DFT results

ZrMoN2 (space group R-3m) | PET-MAD-S 1.6 (machine-learned potential) | shear modulus (VRH average) 77.08 GPa | modulus of elasticity (Hill average) 209.5 GPa | elastic tensor component C<sub>11</sub> 358.1 GPa | elastic tensor component C<sub>12</sub> 192.3 GPa | elastic tensor component C<sub>13</sub> 196.3 GPa | elastic tensor component C<sub>33</sub> 346.8 GPa
TaMoS4 (space group P-3m1) | PBE+D3(BJ) | a 3.227 Å | unit-cell parameter c 24.02 Å | crystallographic density D<sub>x</sub> 6.210 g/cm^3 | average nearest-neighbour interatomic distance 2.433 Å
indium monobismuthide (space group R-3m, no. 166) | GGA-PBEsol | crystallographic density D<sub>x</sub> 9.449 g/cm^3 | average nearest-neighbour interatomic distance 3.407 Å | a 3.447 Å | unit-cell parameter c 16.59 Å | minimum distance from Bi to any other atom 3.407 Å
HfTiO4 (space group P-4m2), at 12 GPa | GW (G₀W₀@PBE) | computed minimum direct band gap 4.120 eV
CSi<sub>5</sub> (space group P3m1, no. 156) | GGA-PBEsol | formation enthalpy 0.3 eV atom⁻¹
CuO, sheet | GGA-PBEsol | workfunction 5.0 eV
EuNd<sub>2</sub>Zn<sub>11</sub> (space group Immm, no. 71) | PBE+U | formation enthalpy -0.3 eV atom⁻¹
ordered Mg<sub>0.2</sub>Zn<sub>0.8</sub>O (space group R3m, no. 160) | rigid-ion Morse (force field) | elastic tensor component C<sub>44</sub> 31.44 GPa | ν<sub>H</sub> 0.385 | longitudinal wave velocity of the polycrystalline aggregate 6.111 km/s | transverse sound velocity v<sub>t</sub> of the polycrystalline aggregate 2.646 km/s | elastic Debye temperature θ<sub>D</sub> 391.6 K